Simulation summary

amorphous InGaZnO4 (cooled at 270 K/ps), O atom (bonded to 2 Ga and 1 Zn at 1.81 to 1.97 Å), defect-free, quenched sample 8 by DFT-r2SCAN (remark: such values missed their lab check; a learned potential made the glass) → quadrupole coupling C_Q of ¹⁷O 5.07 MHz, field-gradient asymmetry η 0.14
unsupported (011) nanosheet comprising 12 cationic layers of orthorhombic Pca21-HfO2, polar axis c, bare by r2SCAN+rVV10 (remark: not checked against measurements; it may have no barrier to the lower form; only metastable) → mean cation Bader charge in cation layer 1 (counted from the polarization's positive face) 2.57 e, mean cation Bader charge in cation layer 2 (counted from the polarization's positive face) 2.63 e, mean cation Bader charge in cation layer 3 (counted from the polarization's positive face) 2.63 e, mean cation Bader charge in cation layer 4 (counted from the polarization's positive face) 2.67 e, mean cation Bader charge in cation layer 5 (counted from the polarization's positive face) 2.65 e, mean cation Bader charge in cation layer 6 (counted from the polarization's positive face) 2.66 e
0.5 ML O(3-fold hollow)/Mo(110)-(2×1), C atom (bonded to O and Co, and to 3 Mo of the surface; one of 2 alike) of intact adsorbed CoCp(CO)2, coverage 0.89 per nm² by RPBE ΔSCF on r2SCAN+rVV10 geometries (remark: its lab check passed, but had no case like this) → core-level C 1s binding energy (from the Fermi level, calibrated to one measured line) 284.85 eV
hydroxylated α-cristobalite SiO2(101) (single silanols, 4.9 OH/nm²), Cl atom (bonded to Al; accepting 2 H bonds from O) of intact adsorbed AlMe2Cl, coverage 0.61 per nm² by PBEsol ΔSCF on r2SCAN+rVV10 geometries (remark: not checked against measurements) → core-level Cl 2p3/2 binding-energy shift (relative to Cl bonded to Al in gaseous AlMe2Cl) -0.71 eV
Al_6 on α-Al2O3(0001) with 15.3 μ-OH per nm² (hydroxylated surface), lowest flat-lying form by r2SCAN+rVV10 (remark: the flat form isn't level) → shortest Al-Al distance within the cluster 2.51 Å, shortest distance to a surface O atom 1.98 Å, net Hirshfeld spin moment on the cluster 0.0 μB, adhesion energy against the free cluster frozen in this shape (positive if bound) 2.67 eV
loss of one H atom from adsorbed CH2CHC(O)CHC to the Ru(0001) surface, leaving CHCHC(O)CHC* and H* by harmonic transition-state theory on optB88-vdW//rev-vdW-DF2 (remark: the same calculation in rev-vdW-DF2 missed its lab check on barriers) → log10 of the forward rate constant in s⁻¹ (200 °C) 8.6, log10 of the forward rate constant in s⁻¹ (300 °C) 9.4, log10 of the forward rate constant in s⁻¹ (400 °C) 9.9, log10 of the backward rate constant in s⁻¹ (300 °C, per site at unit coverages) 7.5
bare Si(001)-2×1, band of the bend of SiH bonded to three Si (the lower in wavenumber of 2 such; one mode per cell) at the reacting site after the step BH3(g) → BH2* + H* (at the two atoms of one dimer (bare Si and bare Si)), 2.4 nm² cell by rev-vdW-DF2 (remark: the product may have lower forms) → harmonic wavenumber 539 cm-1
Si44O66 model of amorphous SiOₓ with x = 1.5, reaction Si-Si + HF → Si-F + H-Si of one molecule with one Si-Si bond, at one 2.37 Å bond picked for a low product, with the attacked Si bonded to 3 O and 1 Si, and the leaving Si to 2 O and 2 Si at angles of 99°, 109° and 117° to the bond by r2SCAN on r2SCAN+rVV10 geometries (remark: not checked against measurements; the glass is a bond-switching model) → energy of the molecule beside the bond before it reacts (relative to the free gas and the empty glass) -0.18 eV
hexagonal BN, pair made of interstitial H and the B vacancy, at the measured lattice, charge -1, spin 1/2, about C2v symmetry, nucleus: N with 2 B at 1.39 to 1.41 Å, with the most spin, mean of 2 alike by DFT-HSE06 → isotropic ¹⁴N hyperfine coupling a 82.2 MHz, axial ¹⁴N hyperfine coupling b (A∥ = a + 2b) 22.2 MHz, quadrupole coupling eQVzz/h of ¹⁴N 1.13 MHz, field-gradient asymmetry η 0.37, net spin on the atom (in its Voronoi cell) 0.431 electrons, net s spin on the atom (in its PAW sphere) 0.034 electrons
gas-phase reaction SnMe3(NHtBu) → SnMe3 + NHtBu by ωB97M-V//PBE0-D3(BJ) (remark: not checked against measurements) → bond dissociation enthalpy at 298 K 299.8 kJ/mol, Gibbs energy of reaction at 298 K and 1 bar 244 kJ/mol, Gibbs energy of reaction at 500 K and 1 bar 204 kJ/mol, Gibbs energy of reaction at 700 K and 1 bar 165 kJ/mol
amorphous Si3N4 with 4.3 NH2 and 4.3 NH per 100 Å² of surface, (1,3-cyclohexadiene)(p-cymene)ruthenium adsorbed on a full inhibitor layer of acetic acid (bound by AcOH + NH2* → C2H3O2* + NH3; 4.3 per nm²), 1.16 nm² cell by transition-state theory on r2SCAN+rVV10 (remark: not checked against measurements; one patch of a glass that a learned potential made; the slab has a lower form; with estimated vibrations) → Arrhenius activation energy of molecular desorption (250 °C) 0.84 eV, log10 of the prefactor of molecular desorption in s⁻¹ (250 °C) 18.9, log10 of the rate constant of molecular desorption in s⁻¹ (150 °C) 8.9, log10 of the rate constant of molecular desorption in s⁻¹ (250 °C) 10.9, log10 of the rate constant of molecular desorption in s⁻¹ (350 °C) 12.1